First-principles data

TiRb2BrCl5 [I4mm] was studied in MS1 (remark: doubtful), where its hole conductivity effective mass (directional harmonic mean) equals 1.488 m₀.